First-principles data

single Mo adatom on the Cu(100) surface alloy with 25 at.% Mn in the outermost layer / r2SCAN+rVV10 (remark: this method missed its lab check on metal adatoms; functionals disagree on its spin; the added element's arrangement is assumed) / ΔE_ads from the free atom (negative = exothermic) -2.942 eV
gas-phase reaction Mg(tBu)Cl → MgCl + tBu / ωB97M(2)//PBE0-D3(BJ) (remark: not checked against measurements) / ΔH_diss(298 K) of the bond 197.7 kJ mol⁻¹
reaction Ru(EtCp)2* → Ru(cyclo[C(CH2CH3)CCHCHCH])(EtCp)* + H* on Ru(10-15) precovered with 1.2 (EtCp) per nm², 1.69 nm² cell / r2SCAN+rVV10//rev-vdW-DF2 (remark: the same calculation in rev-vdW-DF2 missed its lab check on clean surfaces' barriers) / transition-state energy relative to the gas-phase reactant -2.50 eV / difference in gas-referenced transition-state energy between the covered and clean surfaces (covered − clean) 0.53 eV
GaAs (space group F-43m, No. 216), ordered alloy formed by replacing 1 out of every 8 Ga atoms with Be, neutral Ga7BeAs8 cell of symmetry F-43m, in shear on (111) along [11-2], other stresses relaxed / r2SCAN / shear stress (true) at 1.4% applied shear strain 0.46 GPa / shear stress (true) at 3.5% applied shear strain 1.11 GPa / shear stress (true) at 7% applied shear strain 2.11 GPa / shear stress (true) at 10.5% applied shear strain 3.05 GPa / shear stress (true) at 14% applied shear strain 3.88 GPa / shear stress (true) at 17.5% applied shear strain 4.59 GPa
Mg–Ga pair (neutral atoms, isolated), lowest electronic state found, spin-unrestricted / scalar-relativistic ωB97M-V (remark: unlike r2SCAN's) / N_α − N_β at R = 1.8 Å 1
gaseous Ge(SiCl3)Cl3⁺, doublet, cation of: trichloro(trichlorosilyl)germane / ωB97X-D3(BJ) / Hirshfeld charge of the germanium atom 0.42 e / Hirshfeld charge on the trichlorosilyl ligand 0.53 e / Hirshfeld charge on each terminal Cl atom bonded to the central Ge 0.02 e / Hirshfeld spin population ρ_spin(Ge) 0.24 / Hirshfeld spin population on the trichlorosilyl ligand 0.47 / spin population (Hirshfeld) of each terminal chlorine attached to the central germanium 0.1
Si2N2O (space group Cmc21), F on O's site next to a vacancy of Si, charge -3, atom: F with 1 Si at 1.58 Å, part of the defect / HSE06 ΔSCF on r2SCAN geometries (remark: such values missed their lab check, which had only other elements) / F 1s core-level binding energy shift relative to substitutional F on the O site in charge state +1 -4.94 eV
gas-phase dissociation Ir(NMe2)⁺ → Ir⁺ + NMe2 / ωB97M-V//ωB97X-D3(BJ) (remark: not checked against measurements; a ground state's spin is unsure) / dissociation energy D_0 4.32 eV
EtCOOH adsorbed on α-cristobalite SiO2(101) with 2.4 OSiMe3 and 2.4 OH per nm², coverage 0.61 per nm², intact / r2SCAN+rVV10 (remark: not checked against measurements; distant slab atoms move, so it may depend on the cell's size; one of several forms of this termination; at best metastable, as a reacted form is lower in r2SCAN+rVV10) / binding energy to the surface (negative if bound) -0.86 eV
the aqueous equilibrium [Hf(C6H5O7)(OH)(H2O)3] ⇌ [Hf(C6H5O7)(OH)2(H2O)2]⁻ + H⁺, ligand, in any protonation state: citrate / r2SCAN-D4/SMD//B3LYP-D4 with no outer waters and a literature proton hydration energy (remark: the same calculation in ωB97M-V/SMD missed its lab check; the method's mean absolute error on like measurements is 4.0 log units) / acid ionization constant (pK_a) at 25 °C 3.4
amorphous La2O3/amorphous SiO2 heterostructure, model's 16 O atoms bonded to two La and one Si in the amorphous SiO2 in a stack / PBEsol on HSE06 geometries (remark: atoms' shifts narrowly missed their lab check; one small model of the interface; includes this model's interface dipole) / avg. initial-state O 1s CLS vs. mean BE in the a-La2O3 interior 0.49 eV / lowest initial-state O 1s BE shift with respect to the average line position inside the a-La2O3 -0.11 eV / maximum O 1s binding-energy shift in the initial-state approximation, referenced to the mean in the amorphous La2O3 interior 0.97 eV
gaseous GaMe2(SMe)⁺, doublet, cation of: (methanethiolato)dimethylgallium / ωB97X-D3(BJ) / distance from central Ga to ligand C 1.925 Å / internuclear separation R(Ga–S) 2.471 Å / C–Ga–C angle 149 degrees / minimum C-Ga-S angle 103 degrees / largest C–Ga–S bond angle 108 degrees